Simulation summary

compound & symmetry & method & result \\
\hline
rhombohedral Na4Cu3FeO8 & R-3m, rhombohedral & HSE06, on the structure from r2SCAN+U, of the electrons alone, at long wavelengths & n 2.550; optical birefringence 0.965 \\
monoclinic La4B2N5 & C2/m, monoclinic & linear response in r2SCAN & λ_ep 0.25 \\